Computed values

At the WC level, NiAs-type niobium monosulfide shows a density of states within about 0.2 eV of the Fermi level of 0.691 states/eV per atom and a mean Fermi velocity of 5.258 10⁵ m/s.
At the optB88-vdW level, CoMn (space group Pnma, no. 62) shows a density of states within about 0.2 eV of the Fermi level of 1.121 states/eV per atom.
According to r²SCAN, Sr2CoGe (space group R3m) has a density of states within about 0.2 eV of the Fermi level of 0.998 states/eV per atom.
At the LAK level, Ag4Pd4Mg (space group I4/mmm, no. 139) (+3% biaxial strain in the (110) plane) shows a density of states within about 0.2 eV of the Fermi level of 0.292 states/eV per atom.
At the rVV10 level, CoNbSe2 (space group P-4m2, no. 115) (+3.6% biaxial strain in the (001) plane, other dimensions held) shows a density of states within about 0.2 eV of the Fermi level of 0.831 states/eV per atom, a mean Fermi velocity of 1.560 10⁵ m/s, a spin polarisation near the Fermi level of -4.11 %, a largest spin moment on one atom of 0.884 μB, a magnetocrystalline anisotropy per volume (positive for an easy axis) of -0.289 MJ/m³ and an orbital moment of the most magnetic element of 0.037 μB.
According to PBEsol, Al2Ni (space group C2/m, no. 12) (+0.75% biaxial strain in the (100) plane) has a density of states within about 0.2 eV of the Fermi level of 0.414 states/eV per atom, an energy relative to the unstrained cell of 0.988 meV/atom and a mean in-plane stress, positive in tension of 1.701 GPa.
According to MS1, AlCuY2 (space group P4/mmm, no. 123) has a density of states within about 0.2 eV of the Fermi level of 0.666 states/eV per atom and a mean Fermi velocity of 3.642 10⁵ m/s.
At the optPBE-vdW level, Sr4CaZn (space group P4/mmm) (-3.6% biaxial strain in the (001) plane, other dimensions held) shows a density of states within about 0.2 eV of the Fermi level of 1.085 states/eV per atom, an energy relative to the unstrained cell of 14.11 meV/atom and a mean in-plane stress, positive in tension of -1.515 GPa.